First-principles data

Si: silicon with 3 Si added, structure 83c5f8; PBEsol; ΔE vs. initial structure: 1.15 eV